DFT results

When C$_{2}$H$_{2}$N$_{2}$Se [Pnma] is calculated with B3PW91, the calculated direct gap E$_{g}$,dir is 3.046 eV.
When N$_{2}$O$_{5}$Zr$_{4}$ [I4cm] is calculated with GGA-PBEsol, the low-frequency dielectric constant is 26.9.
We ran PET-OMAD-S (machine-learned potential) on Au$_{4}$GeSb$_{3}$ [Pm$\bar{3}$m] and found that its enthalpy of formation is 0.04 eV per atom.
We ran GGA-PBEsol on InGa3P2As2 [R3m] (at 8 GPa) and found that its direction-averaged hole mass m$_{h}$ (harmonic mean) is 0.188 m₀, its Hill-averaged shear modulus G$_{H}$ is 41.62 GPa, its Hill-averaged Young's modulus is 110.3 GPa, its elastic stiffness coefficient c$_{11}$ is 167.7 GPa and its elastic stiffness coefficient c$_{12}$ is 74.42 GPa.
We ran GGA-PBEsol on Al$_{5}$Ni$_{4}$Pt [P4/m] and found that its enthalpy of formation is -0.73 eV per atom.
We ran mBJ on CaGeS2 [Fd-3m] and found that its calculated direct gap E$_{g}$,dir is 2.675 eV.
When Fe$_{5}$Ir [Amm2] (+0.75% shear strain between [100] and [001]) is calculated with r²SCAN (remark: doubtful), the largest local magnetic moment (spin contribution) is 2.797 μB.
When AsO$_{2}$ [Pmna] (at 3 GPa) is calculated with HSE06+D3(BJ), the density of states N(E) averaged over approximately E$_{F}$ ± 0.4 eV is 0.009 states/eV per atom.
When B$_{2}$Se$_{3}$ [P3$_{1}$21] is calculated with GGA-PBEsol, the enthalpy of formation is 0.07 eV per atom.
When Ga$_{4}$InP$_{5}$ [Cm] is calculated with GFN1-xTB (tight binding), the elastic-constant Debye temperature T$_{D}$ is 357.4 K.
When CdMnSi [P4/nmm] is calculated with r²SCAN (remark: not the ground state), the enthalpy of formation is -0.01 eV per atom.
We ran revTPSS on O$_{3}$RuSb [Pm$\bar{3}$m] and found that its mean atomic volume is 12.1 Å³ per atom.
We ran rev-vdW-DF2 on Al2NP [R3m] (+0.8% biaxial strain in the (10-10) plane) and found that its mean atomic volume is 15.3 Å³ per atom.
We ran PET-OMAD-S (machine-learned potential) on AuInMg$_{2}$S$_{4}$ [Amm2] and found that its mean atomic volume is 23.0 Å³ per atom.
We ran GGA-PBEsol on As$_{3}$CuGe$_{2}$ [Cc] and found that its mean atomic volume is 22.0 Å³ per atom.
We ran AM05 on AuNi$_{2}$Zn [I4/mmm] (-2.25% biaxial strain in the (001) plane) and found that its average electron speed at the Fermi level is 3.038 10⁵ m/s.
We ran r²SCAN on Sc4Co3 [R-3m] and found that its density of states N(E) averaged over approximately E$_{F}$ ± 0.2 eV is 0.607 states/eV per atom, its Hill-averaged shear modulus G$_{H}$ is 39.58 GPa, its Hill-averaged Young's modulus is 104.9 GPa, its elastic stiffness coefficient c$_{11}$ is 154.0 GPa, its elastic stiffness coefficient c$_{12}$ is 71.20 GPa and its elastic stiffness coefficient c$_{13}$ is 81.34 GPa.
We ran GW (G0W0@r2SCAN) on Ag$_{3}$K$_{2}$LiO$_{8}$V$_{2}$ [P$\bar{4}$] (-1% biaxial strain in the (001) plane) and found that its calculated E$_{gap}$ is 3.43 eV.
When AgSc4AlSe8 [P-42m] (+1.2% uniaxial strain along [100]) is calculated with DD-r2SCANH (remark: doubtful: the step to a band edge, which was taken from another method's bands, may not hold here), the calculated E$_{gap}$ is 2.93 eV.
When Bi$_{2}$PbS$_{4}$ [R$\bar{3}$m] (-1% biaxial strain in the (0001) plane) is calculated with evGW@r2SCAN, the calculated E$_{gap}$ is 1.32 eV.
When Ti4RuAu [P4/mmm] is calculated with PET-OMat-S (machine-learned potential), the mean atomic volume is 16.3 Å³ per atom.
When F$_{2}$OS [P2$_{1}$/c] (at 1 GPa) is calculated with PET-OMat-S+D3(BJ) (machine-learned potential), the mean atomic volume is 15.4 Å³ per atom.
We ran DD-r2SCANH on 4H-CSi [P6$_{3}$mc] (+2.4% shear strain between [1-100] and [0001]) and found that its calculated direct gap E$_{g}$,dir is 4.654 eV. Measurements on unstrained CSi (cubic, F-43m) find a smallest direct gap of 6.0 eV (300 K).
When HgMg$_{4}$Se$_{5}$ [R$\bar{3}$m] is calculated with HSE, the calculated E$_{gap}$ is 0.96 eV.